Formula & Symmetry & System & Theory & Remark & Result \\
\hline
Ge1 Lu1 Zr1 & P4/nmm, tetragonal & - & PBEsol & - & lowest optical-branch frequency at the BZ center (negative for an imaginary mode) 77.88 1/cm; ab-plane electron-phonon resistivity at room temperature 37.74 μΩ cm; c-axis electron-phonon resistivity at room temperature 79.74 μΩ cm; λep 0.445; mean free path of electrons at room temperature 4.011 nm \\
Co1 Pt1 Rh2 & I-4m2, tetragonal & - & SevenNet-l3i5 (machine-learned potential) & - & lowest optical-branch frequency at the BZ center (negative for an imaginary mode) 97.03 1/cm \\
MgNb2O6 & C2/m & - & PBEsol & - & lowest optical-branch frequency at the BZ center (negative for an imaginary mode) -75.36 1/cm; direction-averaged n(0) 2.114 \\
Al1 In1 O2 & Pna21, orthorhombic & - & r2SCAN & - & lowest optical-branch frequency at the BZ center (negative for an imaginary mode) 24.96 1/cm \\
Al1 Nb1 Pt2 & P4/mmm, tetragonal & - & r2SCAN & - & lowest optical-branch frequency at the BZ center (negative for an imaginary mode) 86.54 1/cm \\
Mg1 O6 Sc2 Si1 & R-3, rhombohedral & - & PET-OMat-S (machine-learned potential) & - & lowest optical-branch frequency at the BZ center (negative for an imaginary mode) 209.1 1/cm; average lattice thermal conductivity at room temperature 9.356 W/m·K; 300 K lattice thermal conductivity (LTC) transverse to the c axis 9.667 W/m·K; c-axis κ_lat at room temperature 8.735 W/m·K; average lattice thermal conductivity of the isotopically pure crystal at room temperature 9.395 W/m·K \\
stibnite-type Bi2S3 & - & -2.4% uniaxial strain parallel to [001] & r2SCAN+D3(BJ) & - & lowest optical-branch frequency at the BZ center (negative for an imaginary mode) 17.54 1/cm \\
Be1 Cd3 Se4 & I-42m, tetragonal & - & r2SCAN & - & lowest optical-branch frequency at the BZ center (negative for an imaginary mode) 50.14 1/cm \\
At1 Cl3 & Cmc21, orthorhombic & +3.6% shear deformation between [100] and [001] & rVV10 & doubtful: it relaxed to a cell whose proportions differ from the given one's by over 8% & lowest optical-branch frequency at the BZ center (negative for an imaginary mode) 38.88 1/cm \\
pyrite-type PbO2 & - & +1.5% shear deformation between [110] and [001] & PBEsol & - & lowest optical-branch frequency at the BZ center (negative for an imaginary mode) -37.16 1/cm \\
Cu2 Hg1 S2 Se2 Si1 & Fmm2, orthorhombic & - & PET-OMAD-S (machine-learned potential) & - & lowest optical-branch frequency at the BZ center (negative for an imaginary mode) 35.16 1/cm; average lattice thermal conductivity at room temperature 1.341 W/m·K; average lattice thermal conductivity of the isotopically pure crystal at room temperature 1.349 W/m·K \\
Br5 Fr1 K4 & Immm, orthorhombic & +2.4% uniaxial strain parallel to [010] & r2SCAN & - & lowest optical-branch frequency at the BZ center (negative for an imaginary mode) 25.74 1/cm; mean electronic dielectric constant ε∞ 2.444; direction-averaged n(0) 1.563 \\
cubic perovskite BaCrO3 & - & - & MACE-MPA-0 (machine-learned potential) & not the ground state & lowest optical-branch frequency at the BZ center (negative for an imaginary mode) 52.08 1/cm \\
Zr8Pt2AgAu & I4/mmm & -2.4% biaxial strain in the (100) plane, other dimensions held & MACE-MPA-0 (machine-learned potential) & - & lowest optical-branch frequency at the BZ center (negative for an imaginary mode) 55.44 1/cm \\
ZrAl & Cmcm & on the lattice of ZrSi & PBEsol & - & lowest optical-branch frequency at the BZ center (negative for an imaginary mode) 136.7 1/cm \\
BaC2 & C2/m & - & vdW-DF3-opt1 & - & lowest optical-branch frequency at the BZ center (negative for an imaginary mode) 39.91 1/cm \\
Ga1 In3 P2 Sb2 & Cm, monoclinic & at 1 GPa & r2SCAN & - & lowest optical-branch frequency at the BZ center (negative for an imaginary mode) 34.70 1/cm \\
Ge1 Pt3 Si2 & C222, orthorhombic & - & HSE06 & doubtful & lowest optical-branch frequency at the BZ center (negative for an imaginary mode) 58.08 1/cm \\
Rh3 Ta2 Y1 & P4/mmm, tetragonal & - & HSE06 & - & lowest optical-branch frequency at the BZ center (negative for an imaginary mode) 56.60 1/cm \\
Sc2PdAu3 & P4mm & - & MACE-MPA-0 (machine-learned potential) & - & lowest optical-branch frequency at the BZ center (negative for an imaginary mode) 65.06 1/cm \\
hexagonal CdSe & - & - & HSEsol & - & lowest optical-branch frequency at the BZ center (negative for an imaginary mode) 35.80 1/cm \\
Ru1 Ta3 W2 & P4/mmm, tetragonal & - & HSEsol & - & lowest optical-branch frequency at the BZ center (negative for an imaginary mode) 80.66 1/cm \\
Al2 As1 In1 P2 & P3m1, trigonal & biaxially strained by +4.5% in the (10-10) plane & r2SCAN & - & lowest optical-branch frequency at the BZ center (negative for an imaginary mode) 63.83 1/cm; average lattice thermal conductivity at room temperature 19.47 W/m·K; 300 K lattice thermal conductivity (LTC) transverse to the c axis 23.86 W/m·K; c-axis κ_lat at room temperature 10.70 W/m·K; average lattice thermal conductivity of the isotopically pure crystal at room temperature 19.49 W/m·K \\
Ni5Ag & P4/mmm & - & MACE-MPA-0 (machine-learned potential) & - & lowest optical-branch frequency at the BZ center (negative for an imaginary mode) 81.30 1/cm \\